* dissociation of adsorbed AlH(CH3)Cl into adsorbed AlH(CH3) and Cl on the Al/Sc-terminated Al3Sc(111) surface: optB88-vdW//rev-vdW-DF2 (remark: this method puts whole depositions too far uphill) ΔrE for separately adsorbed species -0.31 eV
* cleavage of hydrogen from surface-bound Ta(CH3), with Ta(CH2) and H both staying adsorbed, on TaSi2(10-12) terminated by silicon: RPBE//rev-vdW-DF2 (remark: this method puts whole depositions too far uphill) ΔrE for separately adsorbed species 0.50 eV
* a-Si3N4 with 4.3 NH2/nm² and 4.3 NH/nm², reaction B2H6 → B2H6* (in which its B-H bond parts), 1.16 nm² surface unit cell: rev-vdW-DF2//r²SCAN+rVV10 (remark: not checked against measurements; its edge-sharing tetrahedra may be unusually reactive; one patch of a glass that a learned potential made; other bonds change too; the slab has a lower form) reaction energy from the separated reactants to the adsorbed products -0.93 eV
* bare (110) face of molybdenum, reaction MoO2Br2 → MoO2Br* + Br* at a full inhibitor layer of acetic acid (bound by AcOH → C2H3O* + O* + ½ H2; 3.9 per nm²), less one molecule per cell,, 1.54 nm² surface unit cell: r²SCAN+rVV10 (remark: not checked against measurements) reaction energy from the separated reactants to the adsorbed products -3.28 eV
* dissociation of adsorbed CF2 into adsorbed CF and F on Ru(0001): rev-vdW-DF2 (remark: not checked against measurements) ΔrE for separately adsorbed species -1.30 eV
* reaction Ir(MeCp)(chd)* → Ir(MeCp)* + chd* on Ir(211), chd: 1,3-cyclohexadiene: optB88-vdW//rev-vdW-DF2 (remark: this method puts whole depositions too far uphill) ΔrE for separately adsorbed species -1.51 eV
* reaction Al(C2H5)2(Cp)* → Al(C2H5)2* + (Cp)* on Al/Ni-terminated NiAl(110): RPBE//rev-vdW-DF2 (remark: this method puts whole depositions too far uphill) ΔrE for separately adsorbed species -0.47 eV
* 2×1 reconstruction of the clean Si(001) surface, reaction SiH4(g) → SiH3* + H* (dissociative adsorption) at neighbouring atoms of two dimers in one row (bare Si and bare Si), surface cell area 2.36 nm²: r²SCAN+rVV10 (remark: not checked against measurements; a state with two lone dangling bonds may have a lower, spin-polarized form) product energy referenced to the separated reactants -2.14 eV
* bare Rh(111), reaction MoCl5 → MoCl4* + Cl*, 0.99 nm² cell: rev-vdW-DF2//r²SCAN+rVV10 (remark: not checked against measurements; its electronic state is in doubt; r2SCAN+rVV10's magnetism here may be an artefact) reaction energy to the adsorbed products relative to the separated reactants (annealed surface) -4.59 eV
* CH3(ad) → CH2(ad) + H(ad) on β-Mo2N(001) (Mo/N-terminated): rev-vdW-DF2 (remark: not checked against measurements) ΔrE for separately adsorbed species -0.22 eV
* reaction Ta(N(CH3)2)2(NH3)* → Ta(N(CH3)2)(NH3)* + N(CH3)2* on N-terminated ε-TaN(10-11): RPBE//rev-vdW-DF2 (remark: this method puts whole depositions too far uphill) ΔrE for separately adsorbed species -0.60 eV
* the reaction CoCp(CO)* → Co(CO)* + (Cp)* on Co(0001): RPBE//rev-vdW-DF2 (remark: this method puts whole depositions too far uphill) ΔrE for separately adsorbed species 0.93 eV
* reaction Ti(N(CH3)2)2(NH)Cl* → Ti(N(CH3)2)2Cl* + NH* on N/Ti-terminated TiN(100): optB88-vdW//rev-vdW-DF2 (remark: this method puts whole depositions too far uphill) ΔrE for separately adsorbed species 2.11 eV
* reaction CH2C(O)CHC(CH2)O(a) → CH2CCHC(CH2)O(a) + O(a) on PtSi(011), Si termination, b < a < c axis convention: RPBE//rev-vdW-DF2 (remark: not checked against measurements; the surface itself rearranges) ΔrE for separately adsorbed species 0.00 eV
* non-crystalline SiO2 with 4.1 surface OH groups per square nanometer, reaction O-H* + AlMe2(OiPr) → O-AlMe(OiPr)* + CH4 (AlMe2(OiPr) = isopropoxodimethylaluminium) at a full inhibitor layer of acetic acid (bound by AcOH + OH* → C2H3O2* + H2O; 3.4 per nm²), 1.45 nm² surface unit cell: ωB97M-V//r²SCAN+rVV10 (remark: not checked against measurements; one patch of a glass that a learned potential made; the slab has a lower form) reaction energy from the separated reactants to the adsorbed products -2.64 eV
* dissociation of adsorbed SiFI3 into adsorbed SiFI2 and I on the Co/Si-terminated CoSi(100) surface: RPBE//rev-vdW-DF2 (remark: not checked against measurements) ΔrE for separately adsorbed species -0.65 eV